First-principles data

Compound, Symmetry, Method, Energy of formation [eV per atom]
LiAgMnI4, I-4, r2SCAN+U+rVV10, -0.80
tetragonal In₃La₄Zn, "P4/mmm, No. 123", r2SCAN, -0.56